Computed values

Task: estimate the rigid-ion Morse (force field) result for TiSnO4 in I-4m2.
Answer: bulk modulus B0 178 GPa

Task: estimate the SevenNet-l3i5 (machine-learned potential) result for Hf4Nb2CN5 in P3m1.
Answer: bulk modulus B0 274 GPa

Q: What does MACE-MPA-0 (machine-learned potential) give for Mo3IrO8 in P2/m?
A: The bulk modulus B0 is 210 GPa.

Task: estimate the GGA-PBE result for Na2LiAlF6 in Fm-3m.
Answer: bulk modulus B0 58 GPa

Task: estimate the PET-OMat-S (machine-learned potential) result for ordered In0.6Ga0.4P0.4As0.6 in Imm2.
Answer: bulk modulus B0 56 GPa

Task: estimate the GGA-PBE result for CdInGaSe4 in I-4.
Answer: bulk modulus B0 28 GPa

Q: What does GGA-PBEsol give for In3Al2GaP3As3 in Cm?
A: The bulk modulus B0 is 69 GPa.

Q: What does PET-OMAD-S (machine-learned potential) give for Pt3Au2Ag in Amm2?
A: The bulk modulus B0 is 213 GPa.

Q: What does PET-MAD-S 1.6 (machine-learned potential) give for ordered W0.5Mo0.5Ge0.5Si1.5 in Amm2?
A: The bulk modulus B0 is 191 GPa.

Task: estimate the LDA result for In5P2As2Sb in I-4m2.
Answer: bulk modulus B0 60 GPa

Q: What does GGA-PBEsol give for lithium metagallate in P4/mmm?
A: The bulk modulus B0 is 180 GPa.

Q: What does PET-MAD-S 1.6 (machine-learned potential) give for ZrTi5N6 in C2/m?
A: The bulk modulus B0 is 242 GPa.

Task: estimate the SevenNet-0 (machine-learned potential) result for Fe3CoNi2 in C2/m.
Answer: bulk modulus B0 138 GPa

Q: What does PET-OMat-S (machine-learned potential) give for ordered CsSn0.5Ge0.5Br2Cl in Pmmm?
A: The bulk modulus B0 is 21 GPa.

Task: estimate the PET-MAD-S 1.6 (machine-learned potential) result for BaSrBi in Imm2.
Answer: bulk modulus B0 24 GPa

Task: estimate the GGA-PBEsol result for ScAlIn2O6 in R3.
Answer: bulk modulus B0 185 GPa

Q: What does GGA-PBEsol give for face-centered cubic gold?
A: The bulk modulus B0 is 174 GPa.
Experimentally, it has a bulk modulus of 173.2 GPa (298 K, isothermal).

Task: estimate the PET-OMat-S (machine-learned potential) result for TiNbSi4 in F222.
Answer: bulk modulus B0 157 GPa

Q: What does LDA give for ordered W0.5Mo0.5N in P3m1?
A: The bulk modulus B0 is 412 GPa.

Task: estimate the LDA result for GaBP2 in R3m.
Answer: bulk modulus B0 117 GPa

Task: estimate the Stillinger-Weber (force field) result for Zn4Te2SSe in Amm2.
Answer: bulk modulus B0 82 GPa

Task: estimate the GGA-PBEsol result for MnNiAs2O6 in R3m.
Answer: bulk modulus B0 106 GPa

Task: estimate the PET-OMat-S (machine-learned potential) result for Mn2Fe2Co10NiPd in I4/mmm.
Answer: bulk modulus B0 113 GPa

Task: estimate the PBE+D3 result for MgCdO2 in P4/mmm.
Answer: bulk modulus B0 133 GPa